Calculated properties

| Formula | Symmetry | Theory | Elastic Debye temperature [K] | expt. |
|---|---|---|---|---|
| OsW2Te4 | P-1 | PET-OMAD-S (machine-learned potential) | 175.1 | - |
| Pb3Cu2MnSc3 | Amm2 | PET-OMat-S (machine-learned potential) | 217.1 | - |
| Sc3AgRh2Ge3 | Amm2 | SevenNet-l3i5 (machine-learned potential) | 304.4 | - |
| ZnSiP2 (zinc silicon diphosphide) | C2 | r2SCAN meta-GGA | 514.7 | ZnSiP2 (chalcopyrite, I-42d): Debye temperature = 445 K (calorimetric, 0 K value, low-temperature specific heat) |
| PtMg2Sr | R3m | DFT (PBEsol) | 195.7 | - |
| InAl3N4 | Pm-3m | r2SCAN meta-GGA | 883.6 | - |
| AuV2 | Fmmm | r2SCAN meta-GGA | 320.5 | - |
| Y4Pt4GaSn | P4/m | PET-OMAD-S (machine-learned potential) | 214.9 | - |
| Ti4Mo | P21/m | DFT (PBEsol) | 286.6 | Ti0.8Mo0.2 (alloy, bcc (β), Im-3m): Debye temperature = 305 K (calorimetric, low-temperature specific heat) |
| Sc6Se5S | C2/m | DFT (PBEsol) | 391.1 | - |
| Ga5As3Se3 | Pmm2 | HISS | 293.5 | - |
| NiTaSrAs2 | F222 | r2SCAN meta-GGA | 230.4 | - |
| BaAsP2 | P-1 | HSE06 hybrid DFT | 261.8 | - |
| AlV5 | Cmmm | DFT (PBEsol) | 465.6 | - |
| HgCd3MgSeTe4 | Cm | HSE06 hybrid DFT | 167.3 | - |
| CuScOS | R-3m | DFT (PBEsol) | 485.3 | - |
| GaIr2Hf | Fmmm | DFT (PBEsol) | 317.3 | - |
| RhSnBaGe2 | Fmm2 | r2SCAN meta-GGA | 268.3 | - |
| WRhO5 | Pmma | MACE-MPA-0 (machine-learned potential) | 525.5 | - |
| La6NO5 | C2/m | DFT (PBEsol) | 387.6 | - |
| Zn4CdS2Te3 | R3m | DFT (PBEsol) | 237.0 | - |
| ZrMgSb2 | P-3m1 | DFT (PBEsol) | 272.6 | - |
| Hf2TaNi | P4/mmm | DFT (PBEsol) | 236.0 | - |
| Fe2LaAsN | Cmcm | r2SCAN meta-GGA | 451.5 | - |